Calculated properties

Crystal  Space group  Method  Result
La2YCu3O6  C2/m  DFT (PBEsol)  Hill shear modulus 29.05 GPa; isotropic Young's modulus in the Voigt–Reuss–Hill (VRH) scheme 80.41 GPa; max. Γ phonon freq. (computed cell) 659.1 cm-1; formation energy referenced to the R3̄m phases of YCuO₂ and LaCuO₂ 7.869 meV per atom; ν_VRH 0.384; longitudinal acoustic velocity (polycrystalline average) 5.350 km/s
TaTiGe₂Si₂  Amm2  PET-MAD-S 1.6 (machine-learned potential)  Hill shear modulus 89.94 GPa; isotropic Young's modulus in the Voigt–Reuss–Hill (VRH) scheme 221.9 GPa; ν_VRH 0.233; longitudinal acoustic velocity (polycrystalline average) 5.712 km/s; polycrystalline transverse sound velocity 3.369 km/s; Debye temperature (elastic) 450.4 K
Ga7NP3Bi3  R3m  PET-OMat-S (machine-learned potential)  Hill shear modulus 13.05 GPa; isotropic Young's modulus in the Voigt–Reuss–Hill (VRH) scheme 35.84 GPa; stiffness matrix element C11 56.27 GPa; stiffness matrix element C12 40.03 GPa; stiffness matrix element C13 37.22 GPa; stiffness matrix element C33 88.85 GPa
Hg₂Zn₂Se₃Te  P4̄m2  DFT-LDA  Hill shear modulus 18.02 GPa; isotropic Young's modulus in the Voigt–Reuss–Hill (VRH) scheme 49.16 GPa; stiffness matrix element C11 90.13 GPa; stiffness matrix element C12 38.02 GPa; stiffness matrix element C13 52.45 GPa; stiffness matrix element C33 77.23 GPa